Calculated properties

Crystal, Space group, System, Method, Result
orthorhombic Zr4SnC2Sb, Amm2, -, r²SCAN, cell length a 14.31 Å; unit-cell parameter b 3.409 Å; unit cell dimension c 5.926 Å; D_calc 7.229 g/cm^3; average nearest-neighbor distance 2.508 Å; mean nearest-neighbour (NN) distance of antimony for a coordination number of 12 3.215 Å
rhombohedral Ga2Al5P7, R3m, "Se_{P} (site 5 of 7), 1 in 21", r²SCAN, cell length a 3.875 Å; unit cell dimension c 66.38 Å; average distance from the impurity site to the 4 nearest atoms 2.522 Å; per-atom volume change ΔV/V0 0.296 %
8H-SiC, -, "Sn_{Si} (site 4 of 4), 12.5% Sn", HSE06, cell length a 3.134 Å; unit cell dimension c 20.57 Å; average distance from the impurity site to the 4 nearest atoms 2.073 Å; per-atom volume change ΔV/V0 6.396 %
orthorhombic TiCu2, Cmcm, -, r²SCAN, cell length a 7.917 Å; unit-cell parameter b 4.524 Å; unit cell dimension c 4.376 Å; D_calc 7.415 g/cm^3; average nearest-neighbor distance 2.561 Å; shortest interatomic distance d_min 2.559 Å